formula & space group & functional & result \\
\hline
NiPt$_2$Se$_6$ & C2/m & HSE06 + SOC & Seebeck coefficient at zero doping and 300 K with 1/τ(E) ∝ DOS(E) -131 uV/K; Seebeck coefficient at zero doping and 600 K with 1/τ(E) ∝ DOS(E) 12 uV/K; Seebeck coefficient at zero doping and 900 K with 1/τ(E) ∝ DOS(E) 50 uV/K \\
Gd$_4$B$_4$O$_{11}$F$_2$ & C2/c & r²SCAN & avg. on-site spring constant k of Gd 207 N/m; avg. on-site spring constant k of B 554 N/m; avg. on-site spring constant k of O 333 N/m; avg. on-site spring constant k of F 78 N/m \\